Computed values

BCl3 adsorbate on Mo(321) by rev-vdW-DF2 (remark: some starts fell apart, so it may be short-lived) -> shortest Cl–Mo bond length between adsorbate and surface 2.53 Å, shortest B–Mo bond length between adsorbate and surface 2.33 Å, d_max(Cl-B) within the adsorbate 1.93 Å